Computed values

[DFT (r2SCAN)] ZrSbAs (P2/m): mass density = 6.40 g cm⁻³, E_hull (compound itself excluded from the hull) = 71 meV/atom, cohesive energy per atom = 4.52 eV per atom, density of states at the Fermi level = 0.35 per eV per atom
[DFT (r2SCAN)] BaPdSc₂O₆ (C2/m): mass density = 4.54 g cm⁻³, E_hull (compound itself excluded from the hull) = 81 meV/atom, cohesive energy per atom = 5.80 eV per atom
[r2SCAN+U] TiRu₂O₆ (P4₂/mnm), non-spin-polarized: mass density = 6.10 g cm⁻³, density of states at the Fermi level = 0.578 per eV per atom
[DFT (r2SCAN)] Sr₆Ge (P2₁/m): mass density = 3.02 g cm⁻³, cohesive energy per atom = 2.36 eV per atom, density of states at the Fermi level = 0.36 per eV per atom